When wurtzite ZnO is calculated with PBEsol, the lowest ω_opt(Γ) (< 0 if imaginary) is 94.61 cm-1. We ran optB88-vdW on VCrFe4 in F-43m (remark: doubtful: it includes the strain energy of another functional's geometry) and found that its formation energy per atom is 0.14 eV atom⁻¹. We ran r²SCAN+rVV10 on Sn4S6SeTe in P3m1 and found that its formation energy per atom is -0.47 eV atom⁻¹. We ran SevenNet-0 (machine-learned potential) on Mn4HgO5 in #87 and found that its C44 is 54.73 GPa, its VRH Poisson's ratio is 0.352, its polycrystalline P-wave velocity is 5.159 km s⁻¹, its polycrystalline shear wave velocity is 2.462 km s⁻¹ and its θ_D from elastic constants is 357.2 K.